{"formula": "bare alpha-Al2O3 (0001)", "case": "Cl atom (bonded to Al of the surface) of reacted Cl2 (split into Cl (on O) and Cl (on Al)), surface coverage 0.73 nm⁻²", "xc": "PBEsol ΔSCF on r2SCAN+rVV10 geometries", "remark": "not checked against measurements; other products may be lower", "core-level Cl 2p3/2 binding-energy shift (relative to Cl bonded to Cl in gaseous Cl2) [eV]": -5.05}